Calculated properties

| Crystal | Space group | System | Functional | Result |
|---|---|---|---|---|
| Mn₂GeBr₆ | P3̄1c | - | revM06 | largest atomic spin magnetic moment 4.609 Bohr magnetons |
| Fe₃Al₂ | Fdd2 | ε_biax = -2.4% in the (010) plane | DFT-PBEsol | calculated energy band gap 0.00 eV |
| SrPtAl₂ | P2₁/m | - | DFT-HSE06 | calculated energy band gap 0.00 eV |
| CaAuGe2 | Cmcm | - | DFT-r2SCAN | electronic DOS in a window of about ±0.2 eV centered on the Fermi energy 0.264 states/eV per atom |